## PuK₂Rb₃O₆ (C2/m)
r2SCAN+U results
nearest neighbours (Pu–O): 2.02 Å
nearest neighbours (K–O): 2.73 Å
nearest neighbours (Rb–O): 2.77 Å